Computed values

Task: estimate the r²SCAN result for Cd2Si2Sb3As (No. 5).
Answer: speed of sound (shear waves, polycrystal) 2.299 km s⁻¹ and θD from the mean sound velocity 249.3 K

Q: What does GGA-PBEsol give for Hf substituting for Lu in Lu2MnSe4 (I41/amd) (1 in 8)?
A: The a is 7.926 Å, the unit-cell edge length c is 11.19 Å, the average distance from the impurity site to the 6 nearest atoms is 2.681 Å and the ΔV/V (per-atom volumes) is -1.500 %.